Calculated properties

Task: estimate the rev-vdW-DF2 result for the band of the Si-O stretch of OH bonded to Si (mixed with the Si-O stretch of O bonded to Hf and Si; one mode per cell) at the reacting site before the step O-H* + (O)2HfCl2* → (O)3HfCl* + HCl (earlier: HfCl4 binds at O-H and loses Cl as HCl, then the grafted group loses Cl as HCl to another O-H) on amorphous SiO₂ with 4.1 OH/nm² (lateral cell size 1.5 nm²) (remark: not checked against measurements; one small patch, and a learned potential made the glass).
Answer: out-of-plane IR intensity per cell 0.8 km/mol

Q: What does PBEsol give for the band of the Mo-O stretch of O bonded to Mo (the higher in wavenumber of 2 such; one mode per cell) at the reacting site after the step S-H* + MoO2Cl2 → S-MoO2Cl* + HCl on SH/H-terminated Ge(100)-(2×1) (one of each per dimer, all SH on the same side of the dimer row) (lateral cell size 1.3 nm²) (remark: not checked against measurements; the product may have lower forms; rough, from few k-points)?
A: The in-plane IR intensity per cell (x + y) is 140 km/mol.

Q: What does rev-vdW-DF2 give for the band of the symmetric N-H stretch of NH2 bonded to two Hf (2 modes per cell) at the reacting site before the step N-H* + MoO2Cl2 → N-MoO2Cl* + HCl on aminated monoclinic-phase HfO₂(001) surface with 3.8 nm⁻² bridging NH₂ plus 3.8 nm⁻² bridging OH (lateral cell size 1.1 nm²) (remark: not checked against measurements)?
A: The out-of-plane IR intensity per cell is 2.7 km/mol.

Q: What does rev-vdW-DF2 give for the band of the bend of OH bonded to two Zn (the higher in wavenumber of 2 such; one mode per cell) at the reacting site before the step O-H* + O-WF5* → (O)2WF4* + HF (earlier: WF6 binds at O-H and loses F as HF) on amorphous InGaZnO₄ with 6.9 OH/nm² (lateral cell size 1.2 nm²) (remark: not checked against measurements; one small patch, and a learned potential made the glass)?
A: The out-of-plane IR intensity per cell is 1.4 km/mol.

Q: What does PBEsol give for the band of the up-and-down vibration of H bonded to three Ru (one mode per cell) at the reacting site before the step Br* + H* → HBr (earlier: HBr dissociates at a bond to H) on uncovered (0001) face of ruthenium (lateral cell size 1.0 nm²) (remark: not checked against measurements)?
A: The out-of-plane IR intensity per cell is 0.1 km/mol.

Q: What does rev-vdW-DF2 give for the band of the rock of SiH3 bonded to Si (4 modes per cell) at the reacting site after the step Si2H6(g) → SiH3* + SiH3* (at an adatom and the nearest rest atom (bare Si and bare Si)) on clean Si(111) 2×2 adatom reconstruction (lateral cell size 1.5 nm²) (remark: not checked against measurements; the product may have lower forms)?
A: The out-of-plane IR intensity per cell is 0.0 km/mol.

Q: What does PBEsol give for the band of the symmetric N-H stretch of weakly hydrogen-bonded NH2 bonded to Si (4 modes per cell) at the reacting site before the step Ru(chd)(CO)3 → Ru(chd)(CO)2* + CO (chd = 1,3-cyclohexadiene) on β-Si₃N₄(0001) with 6.0 NH₂/nm² and 6.0 NH/nm² (lateral cell size 1.5 nm²) (remark: not checked against measurements; rough, from few k-points)?
A: The in-plane IR intensity per cell (x + y) is 970 km/mol.

Task: estimate the rev-vdW-DF2 result for the band of the rock of CH3 bonded to Si (the highest in wavenumber of 3 such; 3 modes per cell) at the reacting site after the step SiMe3(NMe2) → SiMe3* + NMe2* on O-covered Mo(110) (2×1, 0.5 ML, threefold hollows) (lateral cell size 1.1 nm²) (remark: not checked against measurements; the product may have lower forms).
Answer: out-of-plane IR intensity per cell 52 km/mol